First-principles data

| formula | system | theory | remark | energy relative to AbA BcB stacking [meV per unit cell] | interlayer spacing between the facing atomic planes [Å] |
|---|---|---|---|---|---|
| AbA AbA WSSe bilayer, upper layer S-W-Se and lower layer Se-W-S (bottom to top) | at -4% biaxial strain, sites lettered from the bottom, anions in capitals | rev-vdW-DF2 | not checked against measurements; sensitive to the choice of valence shells | 64.71 | 3.633 |
| single-layer MoSe$_2$ capped with one H-MoSTe layer (Te-Mo-S, S outermost) in AbA-CaC stacking order | sites lettered from the bottom, anions in capitals, strained to a common lattice | rev-vdW-DF2 | not checked against measurements; sensitive to the choice of valence shells | -8.31 | 3.331 |
| bilayer of H-MoSeTe (Se-Mo-Te from the bottom) midway between AbA BcB and AbA CaC stacking | sites lettered from the bottom, anions in capitals | rev-vdW-DF2 | not checked against measurements; sensitive to the choice of valence shells | 24.24 | 3.412 |